[PBEsol] NiPd4In5 in P4/mmm, compare: mixture: volume V from the PBE functional revised for solids (PBEsol) = 16.67 Å³ per atom, PBEsol formation energy = -0.449 eV/atom
[PBEsol] SrCu9Zn4 in I4/mcm, compare: mixture: volume V from the PBE functional revised for solids (PBEsol) = 14.02 Å³ per atom, PBEsol formation energy = -0.104 eV/atom
[PBEsol] IrOs2Te6 in Pnma, compare: mixture: volume V from the PBE functional revised for solids (PBEsol) = 23.36 Å³ per atom, PBEsol formation energy = -0.140 eV/atom
[PBEsol] HgGa2O4 in Fd-3m, compare: mixture: volume V from the PBE functional revised for solids (PBEsol) = 11.75 Å³ per atom, PBEsol formation energy = -1.460 eV/atom
[PBEsol] Sc3SiB5 in R32, compare: mixture: volume V from the PBE functional revised for solids (PBEsol) = 10.83 Å³ per atom, PBEsol formation energy = -0.816 eV/atom
[PBEsol] LiAg3 in Pm-3m, compare: elements: volume V from the PBE functional revised for solids (PBEsol) = 15.96 Å³ per atom, PBEsol formation energy = -0.136 eV/atom
[PBEsol] Ni2Al2GeSi in Pnma, compare: mixture: volume V from the PBE functional revised for solids (PBEsol) = 14.11 Å³ per atom, PBEsol formation energy = -0.494 eV/atom
[PBEsol] Zr5TiN6 in P-3m1, compare: mixture: volume V from the PBE functional revised for solids (PBEsol) = 11.38 Å³ per atom, PBEsol formation energy = -1.906 eV/atom
[PBEsol] Li3Y13O10N6 in P4/mmm, compare: mixture: volume V from the PBE functional revised for solids (PBEsol) = 13.26 Å³ per atom, PBEsol formation energy = -2.590 eV/atom
[PBEsol] CuZnS2 in R3m, compare: mixture: volume V from the PBE functional revised for solids (PBEsol) = 17.96 Å³ per atom, PBEsol formation energy = -0.486 eV/atom
[PBEsol] ZnAlSbTe in R3m, compare: mixture: volume V from the PBE functional revised for solids (PBEsol) = 28.58 Å³ per atom, PBEsol formation energy = -0.254 eV/atom
[PBEsol] Hf4CN3 in R-3m, compare: mixture: volume V from the PBE functional revised for solids (PBEsol) = 11.63 Å³ per atom, PBEsol formation energy = -1.686 eV/atom